When Ir-193 Mossbauer data on MgTiIrGa in F-43m is calculated with r2SCAN meta-GGA, the Ir Mössbauer isomer shift with respect to iridium metal is 1.24 mm/s and the quadrupolar splitting for Ir is 0.00 mm/s.

We ran r2SCAN meta-GGA on Ir-193 Mossbauer data on Ti2Mn2RhIrGe2 in P-4m2 and found that its Ir Mössbauer isomer shift with respect to iridium metal is 0.21 mm/s.

When the 193Ir Mössbauer spectrum of Ta2MoIr in Fm-3m is calculated with r2SCAN meta-GGA, the Ir Mössbauer isomer shift with respect to iridium metal is 1.11 mm/s and the quadrupolar splitting for Ir is 0.00 mm/s.

When Ir-193 Mossbauer data on Ir in P4_2/mnm is calculated with r2SCAN meta-GGA, the Ir Mössbauer isomer shift with respect to iridium metal is 0.08 mm/s.

When Ir-193 Mossbauer data on CaIrZnGe in R3m is calculated with r2SCAN meta-GGA, the Ir Mössbauer isomer shift with respect to iridium metal is 0.52 mm/s.

When Ir-193 Mossbauer data on LaMgIr4 in F-43m is calculated with r2SCAN meta-GGA, the Ir Mössbauer isomer shift with respect to iridium metal is 1.04 mm/s.

When Ir-193 Mossbauer data on CaYIrO6 in P-31c is calculated with r2SCAN meta-GGA, the Ir Mössbauer isomer shift with respect to iridium metal is 1.56 mm/s.

When Ir-193 Mossbauer data on BiIrTe in P2_1/c is calculated with r2SCAN+rVV10, the Ir Mössbauer isomer shift with respect to iridium metal is -0.63 mm/s.

When Ir-193 Mossbauer data on Ba2RhIrIn4 in Amm2 is calculated with r2SCAN meta-GGA, the Ir Mössbauer isomer shift with respect to iridium metal is 0.22 mm/s.

When Ir-193 Mossbauer data on Sr3IrZn3 in C2/m is calculated with r2SCAN meta-GGA, the Ir Mössbauer isomer shift with respect to iridium metal is 1.21 mm/s.

When Ir-193 Mossbauer data on La2IrAl3 in R-3m is calculated with r2SCAN meta-GGA, the Ir Mössbauer isomer shift with respect to iridium metal is 0.46 mm/s.

When Ir-193 Mossbauer data on BaLa2Ir in R3m is calculated with r2SCAN meta-GGA, the Ir Mössbauer isomer shift with respect to iridium metal is 3.67 mm/s.

We ran r2SCAN meta-GGA on the 193Ir Mössbauer spectrum of TaRhIr2 in P4/mmm and found that its Ir Mössbauer isomer shift with respect to iridium metal is 0.68 mm/s.

When the 193Ir Mössbauer spectrum of TiV2Ir in Ama2 is calculated with r2SCAN meta-GGA, the Ir Mössbauer isomer shift with respect to iridium metal is 2.28 mm/s.

When Ir-193 Mossbauer data on BaNiIrGa in R3m is calculated with r2SCAN meta-GGA, the Ir Mössbauer isomer shift with respect to iridium metal is 0.79 mm/s.

We ran r2SCAN meta-GGA on Ir-193 Mossbauer data on ZrRuIr2 in P4/mmm and found that its Ir Mössbauer isomer shift with respect to iridium metal is 0.95 mm/s.

When the 193Ir Mössbauer spectrum of La2IrS in R-3m is calculated with r2SCAN+rVV10, the Ir Mössbauer isomer shift with respect to iridium metal is 3.86 mm/s.

We ran r2SCAN meta-GGA on Ir-193 Mossbauer data on Ir2AlB2 in I4/mmm and found that its Ir Mössbauer isomer shift with respect to iridium metal is 0.22 mm/s.

When Ir-193 Mossbauer data on Mg4IrPt3 in P4/mmm is calculated with r2SCAN meta-GGA, the Ir Mössbauer isomer shift with respect to iridium metal is -0.49 mm/s.

We ran r2SCAN meta-GGA on the 193Ir Mössbauer spectrum of Ca3Ir2Ge4 in C2/m and found that its Ir Mössbauer isomer shift with respect to iridium metal is -0.07 mm/s.

We ran r2SCAN meta-GGA on the 193Ir Mössbauer spectrum of FeIrS4 in P21/c and found that its Ir Mössbauer isomer shift with respect to iridium metal is -0.51 mm/s.

When Ir-193 Mossbauer data on Sr4IrGa in C2/c is calculated with r2SCAN meta-GGA, the Ir Mössbauer isomer shift with respect to iridium metal is 1.81 mm/s.

We ran r2SCAN+rVV10 on Ir-193 Mossbauer data on Sr2NiIrGe2 in Ibam and found that its Ir Mössbauer isomer shift with respect to iridium metal is -0.17 mm/s.

We ran r2SCAN meta-GGA on Ir-193 Mossbauer data on Mg2IrSi in P6_3/mmc and found that its Ir Mössbauer isomer shift with respect to iridium metal is 0.73 mm/s.